Calculated properties

- a-SiO2 (4.1 OH/nm²), reaction O-H* + SiH3Me → O-SiH2Me* + H2 (SiH3Me = methylsilane), 1.45 nm² periodic slab, gas held at 10 Pa: transition-state theory on optB88-vdW//r2SCAN+rVV10 (remark: r2SCAN+rVV10 missed its lab check on sticking probabilities; one patch of a glass that a learned potential made; the slab has a lower form) Arrhenius Ea of the reaction from the adsorbed state at 250 °C 1.39 eV, log10 of the forward rate constant from the adsorbed state (s⁻¹) at 250 °C -2.6, log10 of the reverse rate constant in s⁻¹ at 250 °C -12.4, log10 of the fraction of impinging molecules that react at 250 °C -12.4